{"formula": "gaseous SiCl3(hfac)", "case": "name: trichloro(hexafluoroacetylacetonato)silane", "xc": "ωB97X-D3(BJ)", "shortest central atom–ligand distance d(Si–Cl) [Å]": 2.003, "center-to-ligand d_max(Si–Cl) [Å]": 2.018, "shortest central atom–ligand distance d(Si–O) [Å]": 1.644, "center-to-ligand d_max(Si–O) [Å]": 3.111, "smallest Cl–Si–Cl bond angle [degrees]": 109, "largest ∠Cl–Si–Cl [degrees]": 113}